Computed values

Within r2SCAN, a carbon atom occupying an oxygen lattice site in m-ZrO₂ (charge -2, on the O site with 4 Zr at 2.15 to 2.27 Å) is found to have a QTAIM charge of a single O atom 3.1 Å away from the defect centre of -1.30 e, a QTAIM charge of a single O atom 3.4 Å away from the defect centre of -1.31 e, a QTAIM charge of a single O atom 3.6 Å away from the defect centre of -1.31 e, a QTAIM charge of a single O atom 3.7 Å away from the defect centre of -1.37 e, a QTAIM charge of a single O atom 4.3 Å away from the defect centre of -1.31 e and a QTAIM charge of a single Zr atom 4.5 Å away from the defect centre of 2.64 e.
Within r2SCAN on r2SCAN+rVV10 geometries, a surface O atom (bonded to H and Si, and to Al of the adsorbate; 0.1 Å below the adsorbate-free surface's top heavy atom) beside the adsorbed product of the step O-AlEt2* + NH3 → O-AlEt(NH2)* + C2H6 (earlier: AlEt3 monomer binds at O-H and loses Et as C2H6) on α-cristobalite SiO₂ (101) with silanol number αOH = 4.9 nm⁻² (single silanols) (coverage 0.61 per nm²) (remark: the product may have lower forms) is found to have a Bader charge on O in the ground state of -1.53 e and a final-state partial charge on O from Bader analysis, including the charge of the core hole of -0.98 e.
A hydrogen interstitial defect complexed with a fluorine interstitial defect in InGaZnO₄ (P2/m, no. 10) (Ga and Zn ordered in rows, charge 0, atom: O with 1 H at 0.97 Å, 2 Ga at 1.84 to 2.06 Å and 1 F at 2.24 Å, 1.0 Å from the defect) was studied in r2SCAN, where its ground-state Bader charge of O equals -1.29 e and its Δq_Bader(O) relative to the pristine bulk equals 0.01 e.
A vacancy of O next to interstitial H in wurtzite ZnO (P63mc) (charge +1, atom: O with 4 Zn at 1.91 to 2.02 Å, 3.2 Å from the defect) was studied in r2SCAN (remark: the H fills the vacancy), where its ground-state Bader charge of O equals -1.27 e and its Δq_Bader(O) relative to the pristine bulk equals 0.00 e.
Within r2SCAN, a silicon atom occupying an aluminum lattice site complexed with a nitrogen atom occupying an oxygen lattice site in α-Al₂O₃ (R-3c, no. 167) (charge 0) is found to have a mean Bader charge per atom for 2 O atoms lying 3.0 Å from the defect center of -1.68 e, a QTAIM charge of a single Al atom 3.2 Å away from the defect centre of 2.51 e, a QTAIM charge of a single O atom 3.3 Å away from the defect centre of -1.68 e and a QTAIM charge of a single O atom 3.5 Å away from the defect centre of -1.68 e.
A surface O atom (bonded to H, O and Hf; donating an H bond to F; 0.1 Å below the adsorbate-free surface's top heavy atom) beside reacted F2 (split into 2 × F (on Hf)) on hydroxylated monoclinic HfO2(-111), with 2.3 terminal OH and 2.3 bridging OH per nm² (coverage 0.76 per nm²) was studied in r2SCAN on r2SCAN+rVV10 geometries (remark: other products may be lower), where its Bader charge on O in the ground state equals -0.73 e.
Within r2SCAN, interstitial O in HfZrO4 (Pc) (polar orthorhombic phase, Hf and Zr in alternate (001) planes, charge -2) is found to have a QTAIM charge of a single O atom 2.7 Å away from the defect centre of -1.36 e, a mean Bader charge per atom for 2 O atoms lying 2.8 Å from the defect center of -1.33 e, a QTAIM charge of a single Zr atom 2.9 Å away from the defect centre of 2.67 e, a QTAIM charge of a single Hf atom 3.1 Å away from the defect centre of 2.65 e, a QTAIM charge of a single Zr atom 3.2 Å away from the defect centre of 2.66 e and a QTAIM charge of a single O atom 3.3 Å away from the defect centre of -1.36 e.
An O atom (bonded to H and C; donating an H bond to O) of intact adsorbed EtCOOH on Ru(0001), with a quarter layer of O in hcp hollows (2×2) (coverage 0.99 per nm²) was studied in r2SCAN on r2SCAN+rVV10 geometries, where its Bader charge on O in the ground state equals -1.25 e, its final-state partial charge on O from Bader analysis, including the charge of the core hole equals -0.76 e and its Bader electrons gained by the adsorbate upon core-hole creation (overestimates the charge transfer) equals 0.48.
An O atom (in O2; bonded to O) of reacted O3 (split into O2 (on Si) and H2NO (with NH2 from the slab, with no bond to the surface)) on NH₂- and NH-covered beta-phase Si₃N₄(0001) (6.0 and 6.0 per nm², respectively) (coverage 0.67 per nm²) was studied in r2SCAN on r2SCAN+rVV10 geometries (remark: other products may be lower; less sure, as electrons probably drifted into a level that the hole pulls down), where its final-state partial charge on O from Bader analysis, including the charge of the core hole equals -0.15 e and its Bader electrons gained by the adsorbate upon core-hole creation (overestimates the charge transfer) equals 0.53.
The indium vacancy in c-In₂O₃ (charge -3, on the In site with 6 O at 2.18 Å, atom: O with 3 In at 2.04 to 2.13 Å, 2.5 Å from the defect) was studied in r2SCAN, where its ground-state Bader charge of O equals -1.26 e and its Δq_Bader(O) relative to the pristine bulk equals 0.03 e.
A zinc atom occupying a gallium lattice site in β-Ga₂O₃ (C2/m, no. 12) (charge -1, on the Ga site with 6 O at 1.94 to 2.07 Å) was studied in r2SCAN, where its mean Bader charge per atom for 3 O atoms lying 2.0 Å from the defect center equals -1.29 e, its QTAIM charge of a single O atom 2.1 Å away from the defect centre equals -1.30 e, its mean Bader charge per atom for 2 O atoms lying 2.2 Å from the defect center equals -1.30 e, its mean Bader charge per atom for 2 Ga atoms lying 3.0 Å from the defect center equals 2.00 e, its mean Bader charge per atom for 2 Ga atoms lying 3.1 Å from the defect center equals 2.00 e and its QTAIM charge of a single Ga atom 3.2 Å away from the defect centre equals 1.91 e.
An O atom (bonded to C and Sn; one of 4 alike) of gaseous tetramethoxotin (Sn(OMe)4) (isolated molecule) was studied in r2SCAN on r2SCAN+rVV10 geometries, where its Bader charge on O in the ground state equals -1.16 e and its final-state partial charge on O from Bader analysis, including the charge of the core hole equals -0.67 e.